Simulation summary

Calculations on Mg₂LaPt₂ in No. 139 with hybrid DFT (HSE06) yield a theoretical energy band gap of 0.0 eV.
Calculations on the (100) surface of MgAg2Cu in I4/mmm (10.0 Å film) with hybrid DFT (HSE06) yield a work function φ of 3.9 eV.
Calculations on a neutral missing strontium atom (VSr) in SrAl in No. 63 (32-atom cell) with r2SCAN+SOC yield a N(E) within ~0.4 eV of E_F of 0.669 states/eV per atom.
Calculations on a hafnium dopant on a niobium site (HfNb) in Li₃NbO₄ (lithium orthoniobate) in No. 217 (1 in 4) with revTPSS yield a theoretical widest band gap in the vicinity of the Fermi level of 3.866 eV and a theoretical HOMO-LUMO gap of 0.000 eV.
In the lab, undoped CaTiO3 (Pnma) shows a band gap of 3.4 eV. With hybrid DFT (HSE06), we obtain for a tantalum dopant on a titanium site (TaTi) in perovskite calcium titanate in No. 62 (1 in 8) (remark: doubtful: the moment doesn't fit the electron count, so bands are partly filled on this k-mesh) a theoretical widest band gap in the vicinity of the Fermi level of 3.880 eV, a theoretical HOMO-LUMO gap of 0.000 eV, a total spin magnetic moment of the cell of 0.500 μB and a maximum site-projected spin moment of 0.069 μB.
Calculations on a free-standing 2D crystal of TiP₂S₆ in No. 146 (1 layer) with HSE06+D3 yield an EA of 4.7 eV.
Calculations on a molybdenum dopant on a titanium site (MoTi) (site 1 of 7) in Ti₁₃Nb₃ in No. 38 (1 in 26) with hybrid DFT (HSE06) yield an energy of substitution of -0.2 eV.
Calculations on neutral carbon in an interstitial position (Cᵢ) in HfWMo₂Si₈ in No. 65 (24-atom cell) with DFT (r2SCAN) yield a largest displacement magnitude among host-lattice atoms of 0.188 Å.
With DFT (LDA), we obtain for a neutral missing gallium atom (VGa) (site 3 of 3) in Ga₃Al₂N₄P in No. 8 (30-atom cell, from the pure elements) (remark: doubtful: it includes the strain energy of another functional's geometry) a defect formation energy of 2.8 eV.
Calculations on a free-standing 2D crystal of AlPSe₃ in No. 146 (4 layers) with DFT (LDA) (remark: doubtful) yield an EA of 4.3 eV.
Calculations on the (100) surface of NiAg2Zn5 in I4/mmm (8.0 Å film) with DFT-PBEsol (remark: doubtful) yield a N(E) within ~0.2 eV of E_F of 0.294 states/eV per atom.
With DFT-PBEsol, we obtain for a gallium dopant on an aluminum site (GaAl) (site 3 of 3) in Zn₂InAl₃O₈ in No. 1 (1 in 6) an energy of substitution of 2.9 eV.
Calculations on CuZnGaS₃ in No. 8 with DFT-PBEsol yield a compression modulus of 84 GPa.
With PBEsol+D3, we obtain for BaSrO₄ in No. 65 a theoretical energy band gap of 2.3 eV.
With r2SCAN+SOC, we obtain for TaPd₃ (0001) in No. 194 (11.5 Å film) a surface formation energy of 1.8 J/m2.
Calculations on La₄Y₄BiSb₃ in No. 107 with DFT-PBEsol yield a N(E) within ~0.4 eV of E_F of 1.133 states/eV per atom, a modulus of rigidity (Hill average) of 31.37 GPa, a Young's modulus E in the Hill approximation of 80.13 GPa, a maximum zone-centre vibrational frequency of the computational cell of 177.6 1/cm, an E_mix (ref. LaYBi and LaYSb, both P4/nmm) of 1.185 meV per atom and a Poisson's ratio (Voigt–Reuss–Hill average) of 0.277.
With vdW-DF-C09, we obtain for Pt₂ZnGa₂ (1 0 0) in No. 127 (10.4 Å film) a work function φ of 4.8 eV.
With DFT (r2SCAN), we obtain for Cu₄Zn₂SiGeS₈ in No. 38 a ρ_calc of 4.233 g/cm³, an average distance from each atom to its closest neighbor of 2.235 Å, a unit-cell parameter a of 7.429 Å, a b-axis length of 7.426 Å, a c-axis lattice parameter of 10.55 Å and a Ge–neighbour distance averaged over the 4 closest atoms of 2.246 Å.
Calculations on the (001) surface of Sc6AlN7 in C2/m (13.8 Å film) with DFT (r2SCAN) yield an ionization potential (IP) of 3.8 eV.
With mTASK, we obtain for Ba₂Mg₂PbGe in No. 74 a N(E) within ~0.4 eV of E_F of 0.037 states/eV per atom.
Calculations on a neutral missing gallium atom (VGa) (site 1 of 3) in In₃Ga₃Al₂Sb₈ in No. 8 (48-atom cell, from the pure elements) with r2SCAN+D4+SOC (remark: doubtful: it includes the strain energy of another functional's geometry) yield a defect formation energy of 2.3 eV.
Calculations on PdGeBi (1 0 0) in No. 12 (4.4 Å film) with MACE-MPA-0 (machine-learned potential) yield a surface formation energy of 0.4 J/m2.
Calculations on the (110) surface of Zn2SeTe in I-42d (14.5 Å film) with WC yield an EA of 3.9 eV.
Calculations on the (11-20) surface of Sc2NS in P63/mmc (6.6 Å film) with optPBE-vdW (remark: doubtful: it includes the strain energy of another functional's geometry) yield a surface formation energy of 1.7 J/m2.